| Formula | Space group | Case | Functional | Remark | Result | measured |
|---|---|---|---|---|---|---|
| ilmenite-type ZnSnO$_3$ | - | +0.75% shear strain between [11-20] and [0001] | GGA-PBEsol | - | onset of strong absorption (10 per μm) 3.264 eV; reflectance at 589 nm 16.54 %; refractive index at 589 nm 2.366; extinction coefficient at 589 nm 0.094; refractive index at 193 nm 2.282; extinction coefficient at 193 nm 0.645 | - |
| O3-NaScO$_2$ | - | - | TASK | - | onset of strong absorption (10 per μm) 5.965 eV; reflectance at 589 nm 8.343 %; refractive index at 589 nm 1.812; extinction coefficient at 589 nm 0.000; refractive index at 193 nm 2.330; extinction coefficient at 193 nm 1.165 | - |
| CuNbO$_3$ | R-3 | - | r²SCAN0 | - | onset of strong absorption (10 per μm) 3.290 eV; reflectance at 589 nm 21.97 %; refractive index at 589 nm 2.764; extinction coefficient at 589 nm 0.000; refractive index at 193 nm 2.169; extinction coefficient at 193 nm 0.072 | - |
| gamma-Si$_3$N$_4$ | Fd-3m | +3% biaxial strain in the (111) plane, other dimensions held | HSE | - | onset of strong absorption (10 per μm) 6.834 eV; reflectance at 589 nm 13.63 %; refractive index at 589 nm 2.170; extinction coefficient at 589 nm 0.000; refractive index at 193 nm 2.622; extinction coefficient at 193 nm 0.077 | unstrained Si3N4 (amorphous): refractive index 2.02 (at 633 nm) |
| Ba$_2$BiTaO$_6$ | C2/m | +1.5% uniaxial strain along [001], other dimensions held | CAM-B3LYP | - | onset of strong absorption (10 per μm) 6.796 eV; reflectance at 589 nm 10.78 %; refractive index at 589 nm 1.978; extinction coefficient at 589 nm 0.000; refractive index at 193 nm 2.429; extinction coefficient at 193 nm 0.011 | - |
| ordered Mg$_{0.25}$Cd$_{0.75}$S$_{0.875}$Se$_{0.125}$ | P3m1 | - | HSE | - | onset of strong absorption (10 per μm) 3.760 eV; reflectance at 589 nm 16.58 %; refractive index at 589 nm 2.374; extinction coefficient at 589 nm 0.018; refractive index at 193 nm 2.372; extinction coefficient at 193 nm 1.267 | - |
| Rb$_3$ScF$_6$ | Fm-3m | - | MVS | - | onset of strong absorption (10 per μm) 8.337 eV; reflectance at 589 nm 3.021 %; refractive index at 589 nm 1.421; extinction coefficient at 589 nm 0.000; refractive index at 193 nm 1.534; extinction coefficient at 193 nm 0.000 | - |
| NaLi$_2$AcP$_2$ | P-3m1 | -1.6% uniaxial strain along [0001] | GGA-PBEsol | - | onset of strong absorption (10 per μm) 1.445 eV; reflectance at 589 nm 37.73 %; refractive index at 589 nm 3.769; extinction coefficient at 589 nm 1.212; refractive index at 193 nm 1.149; extinction coefficient at 193 nm 2.344 | - |
| GeCl$_3$ | R-3 | at 4 GPa | rev-vdW-DF2 | - | onset of strong absorption (10 per μm) 3.375 eV; reflectance at 589 nm 13.88 %; refractive index at 589 nm 2.188; extinction coefficient at 589 nm 0.000; refractive index at 193 nm 2.403; extinction coefficient at 193 nm 0.656 | - |
| RaPtCl6 | R-3m | -0.75% biaxial strain in the (0001) plane | GGA-PBEsol | - | onset of strong absorption (10 per μm) 2.311 eV; reflectance at 589 nm 23.67 %; refractive index at 589 nm 2.875; extinction coefficient at 589 nm 0.228; refractive index at 193 nm 1.886; extinction coefficient at 193 nm 0.363 | - |
| SnSeO$_5$ | C2/c | - | GGA-PBEsol | - | onset of strong absorption (10 per μm) 3.323 eV; reflectance at 589 nm 13.62 %; refractive index at 589 nm 2.170; extinction coefficient at 589 nm 0.009; refractive index at 193 nm 1.911; extinction coefficient at 193 nm 0.603 | - |
| CdI2-type SnSe$_2$ | - | - | GGA-PBEsol | - | onset of strong absorption (10 per μm) 1.397 eV; reflectance at 589 nm 39.55 %; refractive index at 589 nm 3.969; extinction coefficient at 589 nm 1.254; refractive index at 193 nm 1.242; extinction coefficient at 193 nm 2.442 | refractive index 3.26 (in the basal plane) |
| Na$_2$AlH$_5$ | P4/mmm | - | EV93 | - | onset of strong absorption (10 per μm) 5.465 eV; reflectance at 589 nm 6.923 %; refractive index at 589 nm 1.714; extinction coefficient at 589 nm 0.000; refractive index at 193 nm 2.456; extinction coefficient at 193 nm 0.665 | - |
| CaSiF₆ | R3̄ | -1% uniaxial strain parallel to [0001] | r²SCAN | doubtful: it relaxed to a cell whose proportions differ from the given one's by over 8% | onset of strong absorption (10 per μm) 9.928 eV; reflectance at 589 nm 2.444 %; refractive index at 589 nm 1.371; extinction coefficient at 589 nm 0.000; refractive index at 193 nm 1.430; extinction coefficient at 193 nm 0.000 | - |
| In2S3 | R-3m | - | revM11 | - | onset of strong absorption (10 per μm) 6.860 eV; reflectance at 589 nm 11.83 %; refractive index at 589 nm 2.049; extinction coefficient at 589 nm 0.000; refractive index at 193 nm 2.473; extinction coefficient at 193 nm 0.001 | In2S3 (γ, P-3m1): refractive index 2.84 (300 K, Sb-doped) |
| CdMg3S4 | Pmm2 | - | HSE03 | - | onset of strong absorption (10 per μm) 4.404 eV; reflectance at 589 nm 13.11 %; refractive index at 589 nm 2.135; extinction coefficient at 589 nm 0.000; refractive index at 193 nm 2.771; extinction coefficient at 193 nm 1.265 | - |
| CsGaSe$_2$ | Immm | at 8 GPa | HSE | - | onset of strong absorption (10 per μm) 3.906 eV; reflectance at 589 nm 17.21 %; refractive index at 589 nm 2.418; extinction coefficient at 589 nm 0.000; refractive index at 193 nm 2.775; extinction coefficient at 193 nm 1.742 | - |
| CaFeAs2O6 | R3 | - | OFR2 | - | onset of strong absorption (10 per μm) 1.473 eV; reflectance at 589 nm 17.88 %; refractive index at 589 nm 2.018; extinction coefficient at 589 nm 0.849; refractive index at 193 nm 1.596; extinction coefficient at 193 nm 0.799 | - |
| beta-CsSnBr$_3$ | - | on the lattice of CsPbBr3 | revM11 | - | onset of strong absorption (10 per μm) 6.379 eV; reflectance at 589 nm 7.765 %; refractive index at 589 nm 1.773; extinction coefficient at 589 nm 0.000; refractive index at 193 nm 2.399; extinction coefficient at 193 nm 0.176 | - |
| TaVP$_2$O$_{10}$ | P4mm | - | r²SCAN | - | onset of strong absorption (10 per μm) 2.449 eV; reflectance at 589 nm 18.34 %; refractive index at 589 nm 2.491; extinction coefficient at 589 nm 0.117; refractive index at 193 nm 1.971; extinction coefficient at 193 nm 1.182 | - |
| AsSeBr | P3m1 | - | DFT-LDA | - | onset of strong absorption (10 per μm) 1.474 eV; reflectance at 589 nm 44.82 %; refractive index at 589 nm 4.775; extinction coefficient at 589 nm 1.124; refractive index at 193 nm 0.852; extinction coefficient at 193 nm 1.553 | - |
| Ca2LuSbO6 | C2/m | - | r²SCAN | - | onset of strong absorption (10 per μm) 5.167 eV; reflectance at 589 nm 10.59 %; refractive index at 589 nm 1.965; extinction coefficient at 589 nm 0.000; refractive index at 193 nm 2.398; extinction coefficient at 193 nm 0.313 | - |
| In$_2$AlP$_2$As | P3m1 | - | GGA-PBEsol | - | onset of strong absorption (10 per μm) 2.051 eV; reflectance at 589 nm 37.94 %; refractive index at 589 nm 4.129; extinction coefficient at 589 nm 0.555; refractive index at 193 nm 1.092; extinction coefficient at 193 nm 2.528 | - |
| BiSF | P3m1 | - | r²SCAN+D3(BJ) | - | onset of strong absorption (10 per μm) 2.854 eV; reflectance at 589 nm 26.68 %; refractive index at 589 nm 3.128; refractive index at 193 nm 1.454; extinction coefficient at 193 nm 2.476 | - |